DFT results

* CsIF6 in R-3: DFT-PBEsol (remark: without LO-TO splitting) highest phonon wavenumber at q = 0 (without LO–TO splitting) 557 cm⁻¹
* LaAg₄Zn₂ intermetallic in I4/mmm, tetragonal: DFT-PBEsol intrinsic resistivity at 300 K 20.4 μΩ cm
* Ge1 Ni2 O4 in Fd3̄m, cubic, at 16 GPa: HSE12s (remark: without LO-TO splitting) highest phonon wavenumber at q = 0 (without LO–TO splitting) 871 cm⁻¹
* monoclinic NiP₂, +3% biaxial strain in the (010) plane, other dimensions held: DFT-r2SCAN E(ε) − E(0) 22.37 meV atom⁻¹, direction-averaged in-plane stress σip (positive for tension) 7.826 GPa
* Cs₄AuBr₃ (cesium gold bromide) in Cmmm, orthorhombic: DD-PBE0 calculated electronic band gap 5.14 eV
* Br1 Co1 O6 Sr1 in P312, trigonal: DFT-r2SCAN softest optical mode frequency at q = 0 (negative if unstable) 126.5 cm⁻¹
* Ge1 Nb2 Ni2 Si1 in P4mm, tetragonal: DFT-r2SCAN formation energy from the elements -0.61 eV per atom
* BaRh₂B₂ (barium rhodium boride) in I4/mmm, tetragonal: vdW-DF-cx DOS within ~0.2 eV of EF 0.255 states/eV per atom
* As1 K2 Nb1 O6 in Fm3̄m, cubic: PET-OMAD-S (machine-learned potential) softest optical mode frequency at q = 0 (negative if unstable) 179.0 cm⁻¹, directionally averaged lattice thermal conductivity κL at 300 K 13.64 W/mK, average κL at 300 K (isotopically pure) 13.74 W/mK
* Cl1 O6 Pt1 Rb1 in P312, trigonal, +1% uniaxial strain along [0001]: DFT-r2SCAN (remark: without LO-TO splitting) highest phonon wavenumber at q = 0 (without LO–TO splitting) 749 cm⁻¹
* CoIn intermetallic in Pm3̄m, cubic: DFT (LDA) DOS within ~0.2 eV of EF 0.772 states/eV per atom, average vF 2.867 10⁵ m/s, spin polarisation in the vicinity of the Fermi level 19.97 %, maximum local spin moment 0.185 μB
* TaZrC (tantalum zirconium carbide) in P31m, trigonal: r²SCAN+SOC DOS within ~0.2 eV of EF 0.639 states/eV per atom
* Ti₄MoCu₃ intermetallic in P4/mmm, tetragonal: DFT (LDA) net magnetization 0.15 μB per atom
* LaIrGa₃ intermetallic in I4mm, tetragonal: DFT-PBEsol softest optical mode frequency at q = 0 (negative if unstable) 60.24 cm⁻¹
* Co1 Lu1 O1 P1 in P4/nmm, tetragonal, +1.5% biaxial strain in the (001) plane: DFT-HSE06 V/N 14.1 Å³ per atom
* RuAg₄ intermetallic in R3̄m, rhombohedral, on the lattice of RuPt4: DFT-r2SCAN (remark: doubtful) net magnetization 0.26 μB per atom